{"formula": "Ti4S5Te3", "sg": "P3m1", "case": "+1.2% uniaxial strain along [11-20]", "xc": "MS1", "calculated bandgap [eV]": 0.00}
{"formula": "Cu2CaGeTe4", "sg": "I-42m", "xc": "LDA", "calculated bandgap [eV]": 0.55}